DFT results

Al2InGaO6 [P-3m1], point defect O_i^{×}, 30-atom cell
functional: HSE06@PBE
calculated maximum bandgap in the neighbourhood of the Fermi energy: 4.189 eV
calculated highest occupied to lowest unoccupied eigenvalue gap: 4.189 eV

In2B2AsP3 [Pm], point defect Cd_In (next to 4 P), 12.5% Cd
functional: r2SCAN
unit-cell parameter a: 6.394 Å
unit-cell parameter b: 3.676 Å
c lattice constant: 6.705 Å
average distance from the dopant site to its 4 nearest neighbors: 2.478 Å
relative change in volume per atom: -1.113 %